| Crystal | Space group | Case | Theory | Remark | Isotropic hyperfine coupling constant of ¹⁷⁷Hf [MHz] | Axial part (A∥ − A_iso)/2 of the ¹⁷⁷Hf hyperfine tensor [MHz] |
|---|---|---|---|---|---|---|
| monoclinic HfO2 | P21/c | Nb on Hf's site next to a vacancy of O, charge +2, spin 1/2, on the O site with 3 Hf at a mean 2.08 Å, about C1 symmetry, nucleus: Hf with 6 O at 2.02 to 2.21 Å, 3.47 Å from the atom with the most spin | PBEsol on HSE06 geometries | hardly checked against measurements for such a metal; the isotropic part lacks core polarization | 37.6 | 6.73 |